With DFT (PBE), we obtain for hexagonal Bi1 Fe3 Ga1 Mn3 (No. 187) (-2% uniaxial strain along [0001]) a volume per atom of 13.4 Å³/atom.
Calculations on SnWO5 (Pm) (+1.5% biaxial strain in the (010) plane) with PBE0@PBE yield a calculated bandgap energy of 3.30 eV.
With DFT (PBE), we obtain for monoclinic Li5 O5 Sb1 (No. 12) (+1.5% uniaxial strain along [001]) a calculated smallest valence-to-conduction band gap at the same k-point of 2.582 eV.
Calculations on cubic Hg1 Ni3 O4 (No. 223) with DFT (PBE) yield a volumetric mass density of 8.615 g/cc, a mean nearest-neighbour distance of 2.013 Å, a length of lattice vector a of 5.538 Å and a mean Hg-site bond distance (CN = 8) of 2.398 Å.